DFT results

At the RPBE//rev-vdW-DF2 level, the reaction IrF6* + H* → IrF5* + HF* on Ir(211) precovered with 5.5 H per nm² (supercell area of 1.09 nm²) (remark: only an estimate, as no saddle converged) shows an activation barrier from the separately adsorbed reactants of 0.99 eV.
According to optB88-vdW//rev-vdW-DF2, the reaction acac* + CH3OH* → Hacac* + CH3O* on Rh(100) (Hacac: acetylacetone (enol), acac: acetylacetonate) (remark: the same calculation in rev-vdW-DF2 missed its lab check; close to its periodic image, so may depend on the cell's size; a lower minimum lies just before the saddle) has an activation barrier from the separately adsorbed reactants of 0.06 eV.
According to optB88-vdW//rev-vdW-DF2, the reaction Ru(CO)5* + O* → Ru(CO)4* + CO2* on Ru(0001) precovered with 10.1 O per nm² (1.59 nm² cell) (remark: the same calculation in rev-vdW-DF2 missed its lab check on clean surfaces' barriers; an adsorbed state may be short-lived; the path may rise further; only an estimate, as no saddle converged) has an activation barrier from the separately adsorbed reactants of 1.88 eV.